According to r2SCAN, an O atom (bonded to 2 In, 1 Ga and 1 Zn at 1.89 to 2.29 Å) in glassy InGaZnO4 (defect-free, quenched sample 7) (remark: such values missed their lab check; a learned potential made the glass) has an oxygen-17 quadrupolar coupling C_Q of 2.90 MHz and a ηQ of 0.79.